Simulation summary

B<sub>3</sub>Al<sub>2</sub>P<sub>5</sub> (C2) | DFT-PBE | crystallographic density D<sub>x</sub>: 2.679 g/cm³ | average nearest-neighbour interatomic distance: 2.069 angstrom | lattice parameter a: 10.81 angstrom | b: 4.957 angstrom | c: 7.686 angstrom | conventional unit cell angle β: 133.4 °
In<sub>2</sub>O (diindium monoxide) (Pn-3m) | DFT-PBE | crystallographic density D<sub>x</sub>: 6.001 g/cm³ | average nearest-neighbour interatomic distance: 2.226 angstrom | lattice parameter a: 5.142 angstrom | mean In-site bond distance (CN = 2): 2.226 angstrom; vs experiment: In2O (phase not stated): density 6.99 g/cm³
Au (gold) (Im-3m) | DFT-PBEsol | crystallographic density D<sub>x</sub>: 19.17 g/cm³ | average nearest-neighbour interatomic distance: 2.809 angstrom | lattice parameter a: 3.243 angstrom | mean Au-site bond distance (CN = 8): 2.809 angstrom; vs experiment: Au (fc cubic, Fm-3m): density 19.3 g/cm³ (293 K)
KLi2AuO2 (Imm2) | DFT-PBE | crystallographic density D<sub>x</sub>: 4.896 g/cm³ | average nearest-neighbour interatomic distance: 2.079 angstrom
In3GaP4 (P-43m) | DFT (LDA) | crystallographic density D<sub>x</sub>: 4.766 g/cm³ | average nearest-neighbour interatomic distance: 2.424 angstrom | lattice parameter a: 5.723 angstrom | mean P-site bond distance (CN = 4): 2.480 angstrom
ZnCdCaTe<sub>3</sub> (P3m1) | DFT-PBE | crystallographic density D<sub>x</sub>: 4.548 g/cm³ | average nearest-neighbour interatomic distance: 2.806 angstrom | lattice parameter a: 4.642 angstrom | c: 11.75 angstrom | mean Ca-site bond distance (CN = 4): 3.025 angstrom
B-α caesium tin iodide, ε_[001] = -0.8%, uniaxial | DFT-r2SCAN | crystallographic density D<sub>x</sub>: 4.343 g/cm³ | average nearest-neighbour interatomic distance: 3.368 angstrom | minimum first-shell distance around I: 3.096 angstrom | largest I–ligand distance in the first coordination shell: 3.124 angstrom | average lateral strain: 0.091 %
Mn<sub>2</sub>Sc (P6<sub>3</sub>/mmc) | DFT (LDA) | crystallographic density D<sub>x</sub>: 6.635 g/cm³ | average nearest-neighbour interatomic distance: 2.498 angstrom | lattice parameter a: 4.775 angstrom | c: 7.851 angstrom | mean Sc-site bond distance (CN = 16): 2.834 angstrom; vs experiment: a = 5.033, c = 8.278 Å (MgZn2 type (C14))